| crystal | functional | interface energy [J/m²] |
|---|---|---|
| film of Be on ZnSe(001) | r2SCAN | 1.63 |
| film of RuGa on GaN(0001) | r2SCAN | 1.62 |